r2SCAN+rVV10 gives Nb0.37W0.36La0.2Si0.07O2.445 glass (remark: a learned potential made the glass) a speed of sound (longitudinal) of 3.38 km s⁻¹ and a shear wave velocity of 1.88 km s⁻¹.
r2SCAN+rVV10 gives Si0.65B0.26Al0.09O1.825 glass (remark: a learned potential made the glass) a speed of sound (longitudinal) of 5.54 km s⁻¹ and a shear wave velocity of 3.28 km s⁻¹.
r2SCAN+rVV10 gives amorphous B37Si32Y31 oxynitride with 50% N (remark: a learned potential made the glass) a speed of sound (longitudinal) of 6.49 km s⁻¹ and a shear wave velocity of 3.47 km s⁻¹.
r2SCAN+rVV10 gives amorphous B45Al32Y23 oxide (remark: a learned potential made the glass) a speed of sound (longitudinal) of 6.05 km s⁻¹ and a shear wave velocity of 3.17 km s⁻¹.
r2SCAN+rVV10 gives (SiO2)0.829(B2O3)0.115(Na2O)0.043(Al2O3)0.013 glass (remark: a learned potential made the glass) a speed of sound (longitudinal) of 5.13 km s⁻¹ and a shear wave velocity of 3.06 km s⁻¹.
r2SCAN+rVV10 predicts that Si0.54Y0.4B0.06O1.77 glass (remark: a learned potential made the glass) has a speed of sound (longitudinal) of 5.37 km s⁻¹ and a shear wave velocity of 2.94 km s⁻¹.
r2SCAN+rVV10 gives Si0.85B0.15OxNy glass (N/(N+O) = 0.85) (remark: a learned potential made the glass) a speed of sound (longitudinal) of 9.54 km s⁻¹ and a shear wave velocity of 5.54 km s⁻¹.
r2SCAN+rVV10 predicts that amorphous Si76Ba17B7 oxide (remark: a learned potential made the glass) has a speed of sound (longitudinal) of 4.68 km s⁻¹ and a shear wave velocity of 2.76 km s⁻¹.
r2SCAN+rVV10 predicts that Si0.66B0.34OxNy glass (N/(N+O) = 0.39) (remark: a learned potential made the glass; the cells have voids) has a speed of sound (longitudinal) of 7.31 km s⁻¹ and a shear wave velocity of 4.21 km s⁻¹.
r2SCAN+rVV10 predicts that amorphous Nb67Ta33 oxide (remark: a learned potential made the glass) has a speed of sound (longitudinal) of 4.02 km s⁻¹ and a shear wave velocity of 2.21 km s⁻¹.
r2SCAN+rVV10 gives amorphous Si53B47 oxynitride with 46% N (remark: a learned potential made the glass) a speed of sound (longitudinal) of 7.17 km s⁻¹ and a shear wave velocity of 4.16 km s⁻¹.
r2SCAN+rVV10 gives B0.63Si0.2Ba0.17O1.515 glass (remark: a learned potential made the glass) a speed of sound (longitudinal) of 4.15 km s⁻¹ and a shear wave velocity of 2.21 km s⁻¹.
r2SCAN+rVV10 gives B0.48Al0.29P0.14Si0.09O1.685 glass (remark: a learned potential made the glass) a speed of sound (longitudinal) of 5.21 km s⁻¹ and a shear wave velocity of 3.03 km s⁻¹.
r2SCAN+rVV10 gives Si0.77Zr0.15B0.08OxNy glass (N/(N+O) = 0.55) (remark: a learned potential made the glass) a speed of sound (longitudinal) of 7.49 km s⁻¹ and a shear wave velocity of 4.18 km s⁻¹.
r2SCAN+rVV10 gives Ba0.4B0.34Si0.26O1.43 glass (remark: a learned potential made the glass) a speed of sound (longitudinal) of 4.07 km s⁻¹ and a shear wave velocity of 2.08 km s⁻¹.
r2SCAN+rVV10 predicts that Si0.41B0.34Ca0.25O1.58 glass (remark: a learned potential made the glass) has a speed of sound (longitudinal) of 5.23 km s⁻¹ and a shear wave velocity of 2.95 km s⁻¹.
r2SCAN+rVV10 gives Si0.68Mg0.22B0.1OxNy glass (N/(N+O) = 0.25) (remark: a learned potential made the glass) a speed of sound (longitudinal) of 6.95 km s⁻¹ and a shear wave velocity of 3.98 km s⁻¹.
r2SCAN+rVV10 predicts that Al0.65Ca0.19B0.16OxNy glass (N/(N+O) = 0.38) (remark: a learned potential made the glass) has a speed of sound (longitudinal) of 7.61 km s⁻¹ and a shear wave velocity of 4.20 km s⁻¹.
r2SCAN+rVV10 gives Si0.56B0.44OxNy glass (N/(N+O) = 0.22) (remark: a learned potential made the glass) a speed of sound (longitudinal) of 6.12 km s⁻¹ and a shear wave velocity of 3.46 km s⁻¹.
r2SCAN+rVV10 gives Al0.79La0.14B0.07OxNy glass (N/(N+O) = 0.1) (remark: a learned potential made the glass) a speed of sound (longitudinal) of 6.74 km s⁻¹ and a shear wave velocity of 3.63 km s⁻¹.
r2SCAN+rVV10 predicts that Si0.8B0.2O1.9 glass (remark: a learned potential made the glass; the cells have voids) has a speed of sound (longitudinal) of 5.37 km s⁻¹ and a shear wave velocity of 3.17 km s⁻¹.
r2SCAN+rVV10 gives an amorphous solid of 51.0% B2O3, 40.0% BaO, 9.0% Al2O3 by moles (remark: a learned potential made the glass) a speed of sound (longitudinal) of 4.20 km s⁻¹ and a shear wave velocity of 2.19 km s⁻¹.
r2SCAN+rVV10 predicts that Si0.8B0.2OxNy glass (N/(N+O) = 0.69) (remark: a learned potential made the glass) has a speed of sound (longitudinal) of 9.01 km s⁻¹ and a shear wave velocity of 5.24 km s⁻¹.
r2SCAN+rVV10 predicts that amorphous Zn40B24Ge18Si18 oxide (remark: a learned potential made the glass) has a speed of sound (longitudinal) of 5.16 km s⁻¹ and a shear wave velocity of 2.72 km s⁻¹.
r2SCAN+rVV10 predicts that B0.54Si0.46OxNy glass (N/(N+O) = 0.25) (remark: a learned potential made the glass) has a speed of sound (longitudinal) of 6.03 km s⁻¹ and a shear wave velocity of 3.54 km s⁻¹.
r2SCAN+rVV10 gives B0.35Si0.33Al0.32OxNy glass (N/(N+O) = 0.38) (remark: a learned potential made the glass) a speed of sound (longitudinal) of 7.51 km s⁻¹ and a shear wave velocity of 4.21 km s⁻¹.
r2SCAN+rVV10 gives Si0.5B0.25Li0.25O1.5 glass (remark: a learned potential made the glass) a speed of sound (longitudinal) of 5.44 km s⁻¹ and a shear wave velocity of 3.23 km s⁻¹.
r2SCAN+rVV10 gives B0.34Y0.3Si0.19Al0.17OxNy glass (N/(N+O) = 0.05) (remark: a learned potential made the glass) a speed of sound (longitudinal) of 5.92 km s⁻¹ and a shear wave velocity of 3.19 km s⁻¹.
r2SCAN+rVV10 predicts that amorphous Si65B35 oxynitride with 55% N (remark: a learned potential made the glass) has a speed of sound (longitudinal) of 8.18 km s⁻¹ and a shear wave velocity of 4.69 km s⁻¹.
r2SCAN+rVV10 gives amorphous Si80B20 oxynitride with 50% N (remark: a learned potential made the glass) a speed of sound (longitudinal) of 8.21 km s⁻¹ and a shear wave velocity of 4.65 km s⁻¹.
r2SCAN+rVV10 predicts that Si0.57Al0.23B0.12Ba0.08OxNy glass (N/(N+O) = 0.48) (remark: a learned potential made the glass) has a speed of sound (longitudinal) of 7.10 km s⁻¹ and a shear wave velocity of 4.02 km s⁻¹.
r2SCAN+rVV10 gives amorphous Si41B23Ca19Al17 oxide (remark: a learned potential made the glass) a speed of sound (longitudinal) of 5.28 km s⁻¹ and a shear wave velocity of 3.06 km s⁻¹.